DFT results

With r2SCAN+rVV10, we obtain for a C atom (bonded to 3 H and Si; one of 2 alike) of intact adsorbed SiMe2(NMe2)2 on a-InGaZnO₄ with OH coverage of 6.9 nm⁻² (adsorption density 0.86 nm⁻²) (remark: one small patch, and a learned potential made the glass; the surface is metastable, as it has a lower form; a bond of the surface opens) a shortest C–H bond length of 1.09 Å, a longest C–H bond length of 1.10 Å, a r(C-Si) of 1.85 Å and a z − z(top heavy atom of the adsorbate-free surface) of 2.8 Å.
With r2SCAN+rVV10, we obtain for a C atom (bonded to 3 H and B; C-B 1.64 Å) of intact adsorbed BMe3 on Ru(0001) surface with a 1/4 ML p(2×2) oxygen adlayer in hcp hollow sites (adsorption density 0.99 nm⁻²) a shortest C–H bond length of 1.10 Å, a longest C–H bond length of 1.13 Å and a z − z(top heavy atom of the adsorbate-free surface) of 1.6 Å.
With r2SCAN+rVV10, we obtain for a C atom (bonded to 2 H and 2 C; one of 2 alike) of intact adsorbed BuSH on bare RuAl(110) (coverage 1.00 per nm²) (remark: at best metastable, as a reacted form is lower) a shortest C–H bond length of 1.09 Å, a longest C–H bond length of 1.10 Å, a r(C-C) of 1.53 Å and a z − z(top heavy atom of the adsorbate-free surface) of 4.2 Å.
Calculations on a C atom (in C4H13N2Si; bonded to 3 H and N; one of 4 alike) of the adsorbed product of the step O-H* + SiH(NMe2)3 → O-SiH(NMe2)2* + HNMe2 on hydroxylated α-Al2O3(0001), with 15.3 bridging OH per nm² (coverage 0.73 per nm²) with r2SCAN+rVV10 (remark: the product may have lower forms) yield a shortest C–H bond length of 1.09 Å, a longest C–H bond length of 1.10 Å, a r(C-N) of 1.46 Å and a z − z(top heavy atom of the adsorbate-free surface) of 3.1 Å.
Calculations on a C atom (in C9H24N3Zr; bonded to 3 H and N; C-N 1.44 Å; one of 2 alike) of reacted Zr(NEtMe)4 (split into C9H24N3Zr (on O and Si) and C3H8N (on Si)) on dehydrated amorphous SiO₂ with strained, exposed Si sites and 1.4 free OH/nm² (adsorption density 0.69 nm⁻²) with r2SCAN+rVV10 (remark: one small patch, and a learned potential made the glass; the surface is metastable, as it has a lower form; other products may be lower) yield a shortest C–H bond length of 1.09 Å, a longest C–H bond length of 1.10 Å and a z − z(top heavy atom of the adsorbate-free surface) of 3.1 Å.
With r2SCAN+rVV10, we obtain for a C atom (bonded to 3 H and Al; one of 2 alike) of intact adsorbed AlMe2Cl on O(2×1)/Mo(110) with threefold-hollow adsorption at θ_O = 0.5 (adsorption density 0.89 nm⁻²) (remark: at best metastable, as a reacted form is lower) a shortest C–H bond length of 1.09 Å, a longest C–H bond length of 1.10 Å, a r(C-Al) of 1.94 Å and a z − z(top heavy atom of the adsorbate-free surface) of 2.9 Å.
With r2SCAN+rVV10, we obtain for a C atom (in C3H5O2; bonded to 2 H and 2 C) of reacted EtCOOH (split into C3H5O2 (on Zr) and H (on O)) on hydroxylated m-ZrO₂(-111) slab with 4.5 bridge-bonded OH per nm² of surface (adsorption density 0.75 nm⁻²) (remark: other products may be lower) a shortest C–H bond length of 1.09 Å, a longest C–H bond length of 1.10 Å, a shortest C–C bond of 1.51 Å, a longest C–C bond of 1.52 Å and a z − z(top heavy atom of the adsorbate-free surface) of 2.1 Å.
Calculations on a C atom (in C3H9Si; bonded to 3 H and Si; one of 3 alike) of reacted SiMe3(NHSiMe3) (split into C3H9Si (on O) and C3H10NSi (on Hf)) on bare monoclinic HfO2(-111) (coverage 0.76 per nm²) with r2SCAN+rVV10 (remark: other products may be lower) yield a shortest C–H bond length of 1.09 Å, a longest C–H bond length of 1.10 Å, a r(C-Si) of 1.87 Å and a z − z(top heavy atom of the adsorbate-free surface) of 2.3 Å.
Calculations on a C atom (bonded to 3 H and Si; one of 2 alike) of intact adsorbed SiMe2(NMe2)2 on Rh(111) (clean surface) (adsorption density 1.01 nm⁻²) with r2SCAN+rVV10 yield a shortest C–H bond length of 1.09 Å, a longest C–H bond length of 1.10 Å, a r(C-Si) of 1.85 Å and a z − z(top heavy atom of the adsorbate-free surface) of 3.2 Å.
With r2SCAN+rVV10, we obtain for a C atom (bonded to 3 H and Al; one of 2 alike) of intact adsorbed AlMe2(OiPr) on Ir(111), with a quarter layer of O in fcc hollows (2×2) (coverage 0.98 per nm²) (remark: at best metastable, as a reacted form is lower) a shortest C–H bond length of 1.09 Å, a longest C–H bond length of 1.10 Å, a r(C-Al) of 1.96 Å and a z − z(top heavy atom of the adsorbate-free surface) of 2.5 Å.